DFT results

At the r²SCAN level, Si at the Σ19 (331)[1-10] symmetric tilt grain boundary in fcc Al (one solute atom per 0.87 nm²) (remark: this method missed its lab check) shows a segregation energy from a substitutional site in bulk Al (negative if bound) (most stable site) of -0.34 eV.